low-density amorphous InGaZnO$_{4}$ (5.53 g/cm³), O atom (bonded to 1 Ga and 3 Zn; 3.79 Å from the defect) at an O vacancy (charge +2; the missing O was bonded to 1 In, 1 Ga and 1 Zn; nearest metals Zn at 2.4 Å, In at 2.5 Å, Ga at 2.7 Å, Zn at 3.0 Å and In at 3.2 Å) by LAK on r2SCAN geometries (remark: such values missed their lab check; a learned potential made the glass) -> C_Q(¹⁷O) 1.91 MHz